DFT results

We ran r²SCAN+rVV10 on a gain peak (mostly the symmetric C-H stretch of CH3 bonded to Si) in the infrared difference spectrum (after less before, reacting groups only, field normal to the surface, 20 cm-1 line width) of the step SiH3CH3(g) → SiH2CH3* + H* (at two bonded surface atoms (bare Ge and bare Ge)) on otherwise H-terminated Si(110) (1.3 nm² supercell) (remark: not checked against measurements; the product may have lower forms) and found that its infrared intensity gained (per cell, as that of one line of the same height) is 1.8 km/mol.
When SiH₃Cl* ⟶ SiH₃* + Cl* on a 5.1 nm⁻² F-precovered, Si-terminated IrSi(011) surface (b < a < c) (1.57 nm² surface supercell) is calculated with harmonic transition-state theory on r²SCAN+rVV10//rev-vdW-DF2 (remark: the same calculation in rev-vdW-DF2 missed its lab check on clean surfaces' barriers), the log10 of the backward rate constant in s⁻¹ (300 °C, per site at unit coverages) is -9.9 and the log10 of the reaction probability per collision from the gas (300 °C, if the layer doesn't block it) is -12.8.